hexagonal La2O3 (space group P-3m1), Sn on La's site, net spin 1 μB at charge 0 and 0 μB at charge -1 | DD-r2SCAN (remark: one charge is never the lowest (negative U); such values missed their lab check) | vertical emission energy for recombination of a conduction band electron with the defect in charge state 0: 1.47 eV | vertical electron photoionization energy of the defect in charge state -1: 4.10 eV
diamond cubic Si (space group Fd-3m), C on Si's site next to C on Si's site, net spin 0 μB at charge 0 and 1 μB at charge -1 | HISS (remark: the spin is unsure; may be a broken-symmetry spin state; the pair isn't bound at some charges; such values missed their lab check) | vertical emission energy for recombination of a conduction band electron with the defect in charge state 0: 0.48 eV | vertical electron photoionization energy of the defect in charge state -1: 0.76 eV | photon energy of vertical emission on hole capture at charge -1, if radiative: 0.66 eV | vertical excitation energy from the VBM to the defect level, initial charge state 0: 0.95 eV
ZrSiO4 (space group I4_1/amd, #141), v_Si, net magnetization 0 μB (q = -2), 1 μB (q = -3), metastable geometry for q = -3 | DD-r2SCAN (remark: one charge is never the lowest (negative U); such values missed their lab check) | vertical emission energy for recombination of a conduction band electron with the defect in charge state -2: 0.33 eV | vertical electron photoionization energy of the defect in charge state -3: 2.34 eV | photon energy of vertical emission on hole capture at charge -3, if radiative: 5.34 eV | vertical excitation energy from the VBM to the defect level, initial charge state -2: 7.35 eV
ZnO, Mo_Zn, total magnetic moment 0 μB for q = +4 and 1 μB for q = +3 | DD-r2SCAN (remark: an unsure charge correction; such values missed their lab check) | vertical emission energy for recombination of a conduction band electron with the defect in charge state +4: 1.44 eV | vertical excitation energy from the VBM to the defect level, initial charge state +4: 1.91 eV
HfZrO4 (space group Pc, #7), La_Hf, total magnetic moment 1 μB for q = 0 and 0 μB for q = -1 | hybrid DFT (HSE06) (remark: the same atoms are lower as another defect; such energies were too low in their lab check) | vertical emission energy for recombination of a conduction band electron with the defect in charge state 0: 3.43 eV
zinc-blende GaAs (space group F-43m), As on Ga's site next to a vacancy of Ga, net spin 2 μB at charge +1 and 1 μB at charge 0 | DD-r2SCAN (remark: the same atoms are lower as another defect; the spin is unsure; such values missed their lab check) | vertical emission energy for recombination of a conduction band electron with the defect in charge state +1: 1.06 eV | vertical excitation energy from the VBM to the defect level, initial charge state +1: 0.29 eV
GaN, Mn_Ga–S_N, net magnetization 4 μB (q = +1), 5 μB (q = 0), metastable geometry for q = +1 | HISS (remark: such values missed their lab check) | vertical emission energy for recombination of a conduction band electron with the defect in charge state +1: 2.00 eV | vertical electron photoionization energy of the defect in charge state 0: 3.54 eV | photon energy of vertical emission on hole capture at charge 0, if radiative: 0.52 eV | vertical excitation energy from the VBM to the defect level, initial charge state +1: 2.06 eV
zincblende ZnS, P_S, total magnetic moment 0 μB for q = +3 and 1 μB for q = +2 | HISS (remark: it has rearranged away from the named sites; a lower electronic state was found; one charge is never the lowest (negative U); such values missed their lab check) | vertical emission energy for recombination of a conduction band electron with the defect in charge state +3: 1.14 eV | vertical excitation energy from the VBM to the defect level, initial charge state +3: 2.79 eV
beta-Ga2O3, Ca_Ga–v_O, O site: 3-fold Ga coordination, mean distance 1.91 Å, Ga site: 6-fold O coordination, mean distance 2.00 Å, net moment 1 μB (q = 0) and 0 μB (q = -1), metastable geometry for q = -1 | hybrid DFT (HSE06) (remark: one charge is never the lowest (negative U); the host also self-traps holes; such energies were too low in their lab check) | photon energy of vertical emission on hole capture at charge -1, if radiative: 1.77 eV
monoclinic ZrO2, As_O, O site in a shell of 3 Zr, mean radius 2.09 Å, charge states +3 and +2 with net moments of 0 μB and 1 μB respectively, the +3 state being metastable | HISS (remark: it has rearranged away from the named sites; one charge is never the lowest (negative U); such values missed their lab check) | vertical emission energy for recombination of a conduction band electron with the defect in charge state +3: 1.12 eV | vertical electron photoionization energy of the defect in charge state +2: 4.47 eV
cubic Y2O3 (space group Ia-3), Cu on Y's site, on the Y site with 6 O neighbours at a mean 2.28 Å, net spin 1 μB at charge +1 and 2 μB at charge 0, in a metastable form at charge 0 | HISS (remark: such values missed their lab check) | vertical emission energy for recombination of a conduction band electron with the defect in charge state +1: 3.65 eV | vertical electron photoionization energy of the defect in charge state 0: 6.33 eV
cubic In2O3, Se_O, total magnetic moment 1 μB for q = +1 and 0 μB for q = 0 | HISS (remark: one charge is never the lowest (negative U); the host also self-traps holes; such values missed their lab check) | photon energy of vertical emission on hole capture at charge 0, if radiative: 0.70 eV | vertical excitation energy from the VBM to the defect level, initial charge state +1: 3.23 eV